DFT results

Calculations on bromine interstitial migration in zinc-blende Si₀.₅Ge₀.₅ (an ordered alloy, path: the lowest for long-range travel, charge +1) with r2SCAN meta-GGA (remark: a rival form or path lies close; an unconfirmed saddle; not checked against measurements) yield a lowest eigenvalue of the saddle-point elastic dipole tensor relative to the orientation-averaged ground state (positive for lattice expansion) of -4.0 eV, a second-largest eigenvalue of the migration dipole tensor P_sad − ⟨Pgs⟩, ground state averaged over its orientations, positive sign for dilation of 1.6 eV and a highest principal value of the activation elastic dipole tensor (saddle point minus orientation-averaged ground state, positive for expansion) of 8.2 eV.
Calculations on an O atom (bonded to 2 Ga and 1 Zn; 3.98 Å from the defect) at an O vacancy (charge 0; the missing O was bonded to 2 In and 1 Ga; nearest metals In at 1.5 Å, Ga at 1.7 Å, In at 2.5 Å, Zn at 3.2 Å and In at 3.5 Å) in amorphous InGaZnO₄ with a low mass density of 5.53 g cm⁻³ with LAK on r2SCAN geometries (remark: such values missed their lab check; a learned potential made the glass) yield a ¹⁷O quadrupole coupling C_Q (eQV_zz/h) of 4.47 MHz.
With r2SCAN meta-GGA, we obtain for the Hᵢ–B(Si) pair in 4H-SiC in P6₃mc, No. 186 (4H, q = 0, Si site (4 × C at 1.89–1.90 Å)) (remark: such values missed their lab check) an initial-state C 1s BE shift vs. pristine bulk (one atom at 1.9 Å from the defect center, lower-valued of 2 distinct environments there) of -0.02 eV, an initial-state C 1s core-level binding energy shift relative to the pristine crystal, averaged over 3 atoms at 1.9 Å from the defect center (higher value of 2 inequivalent site types at that distance) of 0.17 eV, an initial-state contribution to the Si 2p XPS binding-energy shift from the pristine crystal, averaged over 3 atoms 2.9 Å from the defect centre of -0.12 eV, an initial-state contribution to the Si 2p XPS binding-energy shift from the pristine crystal, averaged over 4 atoms 3.0 Å from the defect centre of 0.04 eV, an initial-state contribution to the Si 2p XPS binding-energy shift from the pristine crystal, averaged over 3 atoms 3.3 Å from the defect centre of 0.01 eV and an initial-state contribution to the C 1s XPS binding-energy shift from the pristine crystal, averaged over 2 atoms 4.8 Å from the defect centre of 0.07 eV.
With r2SCAN+rVV10, we obtain for W(NtBu)2(NMe2)2 adsorbed on Si(111), with one CH3 on each top Si atom (intact molecule, surface coverage 0.65 nm^-2) a minimum nonbonded H(ads)···H(surf) distance of 2.28 Å.
With scalar-relativistic LDA, we obtain for an isolated neutral Ar–V atom pair (ΔE = E_pair − ΣE_atom, lowest electronic state identified) (remark: not checked against measurements) a V(r = 0.2 Å) of 7969.8 eV, a V(r = 0.25 Å) of 5080.9 eV, a V(r = 0.3 Å) of 3336.8 eV, a V(r = 0.35 Å) of 2280.1 eV, a V(r = 0.4 Å) of 1606.3 eV and a V(r = 0.45 Å) of 1160.1 eV.
With PBE0-D3(BJ)//ωB97X-D3(BJ), we obtain for the gas-phase dissociative ionization e⁻ + AlH(iBu) → Al(iBu) + H⁺ + 2 e⁻ (remark: not checked against measurements) a thermodynamic threshold energy at 0 K of 15.72 eV.
Calculations on the transition state of the gas-phase ligand exchange MoHCp(CO)3 + AlH3 → MoH2(CO)3 + AlH2Cp (step 1 of the 2-step singlet mechanism) with ωB97X-D3(BJ) yield a molybdenum–carbon distance for the bond that the reaction cleaves of 2.42 Å, a Mo-C Mayer bond order (bond broken by the reaction) of 1.28, an aluminum–hydrogen distance for the bond that the reaction cleaves of 1.61 Å, an Al-H Mayer bond order (bond broken by the reaction) of 0.73, a Mo–H separation for the bond created by the reaction of 2.30 Å and a Mayer bond order of the Mo–H bond formed in the reaction of 0.20.
With transition-state theory on optB88-vdW//r2SCAN+rVV10 (no better than guessing on published processes), we obtain for the initial uptake of bis(ethylcyclopentadienyl)ruthenium after the inhibitor 1,3-dimethylimidazol-2-ylidene (100 Pa; a full layer wherever it stays) on bare TiN(100) compared with a-Si₃N₄ terminated by 4.3 NH₂ and 4.3 NH groups per nm² (p_precursor = 10 Pa) (remark: r2SCAN+rVV10 missed its lab check on sticking probabilities; first steps on ideal surfaces, not a film's selectivity; one patch of a glass that a learned potential made; the slab has a lower form; this approach missed its lab check on selectivity; uptake on Si3N4 is rough; uptake on TiN(100) is rough) a log10(rate on TiN(100) / rate on Si₃N₄) at 250 °C of 2.4 and a log10(rate on TiN(100) / rate on Si₃N₄) at 350 °C of 2.1.
Calculations on Cd(In) in zinc-blende InP (charge state -1, free-carrier scattering neglected, defect concentration 1 × 10²⁰ cm⁻³, T = 300 K, RTA) with HSE06 (partly with r2SCAN force constants) + T-matrix and Boltzmann transport (remark: the same calculation in r2SCAN missed its lab check on dopants that give free carriers; the defect's scattering is probably a little low) yield a frequency up to which the spectral thermal conductivity integrates to 50% of κ_lat of 1.4 THz and a cutoff phonon mean free path for 50% accumulation of κ_lat of 620 nm.
Calculations on the elementary step MoF₃* + * → MoF₂* + F* on Mo(111) with RPBE//rev-vdW-DF2 (remark: this method puts whole depositions too far uphill) yield a ΔEr (each adsorbed species calculated separately) of -0.10 eV.
Calculations on a free-standing Hf₀.₅Zr₀.₅O₂ slab (parent phase: polar orthorhombic Pca21, orientation: (001), cation layers: 2) (polar axis along c, alternating Hf and Zr planes, 1 OH⁻ adsorbed on the positive surface and 1 H⁺ on the negative surface per 26 Å² cell) with r2SCAN+rVV10 (remark: not checked against measurements; it may have no barrier to the lower form; sensitive to the arrangement of H; only metastable; the k-mesh can miss a band edge) yield an E_vac − E_CBM(bulk) at the positive polar face of 2.40 eV and a bulk-based EA of the negatively polarized surface of 2.02 eV.
With rev-vdW-DF2//r2SCAN+rVV10, we obtain for the reaction Ru(EtCp)2 → C14H17Ru* + H* (by C-H scission; Ru(EtCp)2 = bis(ethylcyclopentadienyl)ruthenium) at a full inhibitor layer of acetylacetone (enol) (bound by Hacac → C5H7O2* + ½ H2; 2.7 per nm²) on clean W(110) surface (1.48 nm² supercell) (remark: not checked against measurements) an energy change of reaction from isolated reactants to adsorbed products of 0.88 eV.
Calculations on the etch step HBr(g) → Br (on 1 Pt) + H (on 1 O) (HBr splitting its H-Br bond, starting over Pt and O) on Pt(111), with a quarter layer of O in fcc hollows (2×2) (1.07 nm² surface cell) with RPBE//r2SCAN+rVV10 (remark: not checked against measurements; its electronic state is in doubt) yield a pre-reaction adsorption energy, negative for a bound state of 0.15 eV and an energy of reaction, separated reactants to product of -0.55 eV.
Calculations on an O atom (bonded to 4 In; 3.14 Å from the defect) at interstitial H (charge -1; as a hydroxyl; nearest metals Zn at 2.4 Å, In at 2.6 Å, In at 2.7 Å, In at 2.7 Å and In at 2.8 Å) in a-In–Ga–Zn–O with cation ratio In:Ga:Zn = 5:1:3 with r2SCAN meta-GGA (remark: not checked against measurements; a learned potential made the glass; it may ionize in a larger cell; metals trap two of the electrons, and in HSE06 such forms are almost never as stable as charge +1; without the cell's charged background, about 0.2 eV higher per unit of positive charge; with the core hole its sign may differ) yield an initial-state O 1s core-level binding energy shift relative to the O average in the defect-free film of 0.31 eV and a defect-induced initial-state shift in the O 1s binding energy of the same atom of 0.40 eV.
With rev-vdW-DF2, we obtain for the reaction Al(EtCp)(CH3)* → Al(CH3)* + (EtCp)* on Al/Ni-terminated NiAl(110) a length of the breaking Al-C bond in the transition state of 3.28 Å, an abs(ν_imag) at the TS, rigid slab of 55 cm-1, a net QTAIM charge on the adsorbate in the transition state of 0.33 e and a ZPE correction to Ea,fwd of -0.02 eV.
Calculations on an O atom (neighbours Ga at 1.85 Å (which has 4 O), Ga at 1.86 Å (5 O), Zn at 2.05 Å (4 O); H at 2.14 Å; 2.14 Å from the defect) at interstitial H (charge 0; as H on metal; nearest metals Zn at 1.8 Å, Ga at 2.7 Å, Zn at 2.9 Å, In at 2.9 Å and In at 3.2 Å) in a-In–Ga–Zn–O with cation ratio In:Ga:Zn = 1:1:2 with HSE06 on r2SCAN geometries (remark: a learned potential made the glass; the structure isn't a minimum in HSE06; this form is never the stable one in HSE06) yield a ¹⁷O isotropic hyperfine coupling constant of -45.6 MHz, a smallest-magnitude principal value of the ¹⁷O hyperfine tensor of -31.9 MHz, an oxygen-17 principal hyperfine parameter A of intermediate magnitude of -32.1 MHz and an oxygen-17 principal hyperfine parameter A of largest magnitude of -72.8 MHz.
With r2SCAN+rVV10, we obtain for the reaction O-InMe2* + H → O-InMe(CH2)* + H2 (hydrogen abstraction by a radical; following O-H* + InMe3 → O-InMe2* + CH4; the grafted In is bonded to one O and one OH of the surface) on OH-terminated α-cristobalite SiO₂(101) with 4.9 OH nm⁻² as single silanols (1.63 nm² supercell) a ZPVE correction to ΔE‡ referenced to the adsorbed reactants of -0.07 eV, a zero-point vibrational energy (ZPVE) correction to the transition state energy with respect to the isolated reactants of -0.07 eV and a zero-point vibrational energy (ZPVE) correction to the energy of reaction, from separated reactants to separated products of -0.10 eV.
With PBE0-D3(BJ)/SMD//B3LYP-D4, we obtain for the aqueous cleavage of the Ge-Si bond of Ge(SiH3)3-SiH3 (a cluster model of SiGe) by OH⁻ (3 further explicit waters, etchant at 1 mol/L, direct path with no adduct) (remark: this method missed its lab check; the change with temperature is unreliable; ωB97M-V's barriers for Ge and SiGe are far above those from measured etch rates) a common logarithm of the transition-state theory (TST) rate per bond per second in 1 molar etchant at 80 °C of -7.9.
Calculations on a C atom (bonded to H and 2 C; the higher in binding energy of 2 such) of gaseous pyridine (isolated, in vacuum) with r2SCAN on r2SCAN+rVV10 geometries yield a C Bader charge (ground state) of 0.04 e and a Bader charge of C with the core hole (hole charge included) of -1.23 e.
With ωB97M-V//ωB97X-D3(BJ), we obtain for gaseous FeOCl (name: chlorooxoiron) (remark: a ground state's spin is unsure) a ground-state spin multiplicity (2S + 1) of 6.
Calculations on one Cu atom on suspended single-layer 1H-WSe₂ with one O substituting for Se on the upper side (in its adsorbed configuration, reached from the upper face) with r2SCAN+rVV10 yield a Cu Bader charge of 0.31 e, a m_Hirshfeld(Cu) of 0.43 μB, a M_tot of 1 μB, a r_min(Cu–O) of 2.07 Å, a r_min(Cu–Se) of 2.44 Å and a r_min(Cu–W) of 2.77 Å.
Calculations on the gas-phase reaction Zr(iBu)Cl3 → ZrCl3 + iBu with ωB97M-V//PBE0-D3(BJ) (remark: not checked against measurements) yield a bond dissociation enthalpy (BDE) at 298 K of 283.6 kJ mol⁻¹, a reaction free energy at 298 K and 1 bar of 227 kJ mol⁻¹, a reaction free energy at 500 K and 1 bar of 187 kJ mol⁻¹ and a reaction free energy at 700 K and 1 bar of 147 kJ mol⁻¹.
Calculations on P(Al) in w-AlN (charge -1, spin 1/2, about Cs symmetry, nucleus: N with 3 Al at 1.82 to 1.83 Å, 2.52 Å from the atom with the most spin) with HSE06 hybrid DFT (remark: this charge is never the stable one) yield a smallest-magnitude principal value of the ¹⁴N hyperfine tensor of 42.3 MHz, a ¹⁴N A-tensor eigenvalue of intermediate magnitude of 42.4 MHz, a principal ¹⁴N hyperfine coupling constant of largest magnitude of 66.0 MHz and a core polarisation term of the ¹⁴N isotropic HFCC of -7.21 MHz.
With PW6B95-D3(BJ) on a saddle from the learned potential OrbMol-v2, we obtain for the gas-phase reaction between Al(CH₃)₃ and atomic Cl yielding Al(CH₂)(CH₃)₂ and HCl by abstraction (remark: not checked against measurements; DFT didn't confirm this saddle) an E_elec(TS) − E_elec(separated reactants) on the doublet surface of -37.3 kJ mol⁻¹.